Simulation summary

At the LAK ΔSCF on r2SCAN geometries level, an In atom (neighbours O at 2.14, 2.14, 2.15, 2.40 and 2.49 Å; H at 1.80 Å; nearest metal In at 3.16 Å; 1.8 Å from the defect) at an O vacancy holding one H (charge +1; as H on metal; the missing O was bonded to 3 In; nearest metals In at 2.0 Å, In at 2.5 Å, In at 3.2 Å, In at 3.3 Å and Ga at 3.5 Å) in amorphous InGaZnO_x (In/Ga/Zn molar ratio 3/2/1) (remark: not checked against measurements; a learned potential made the glass; without the cell's charged background, about 0.2 eV higher per unit of positive charge) shows an In 3d BE shift vs. mean In BE of the defect-free film of 0.04 eV.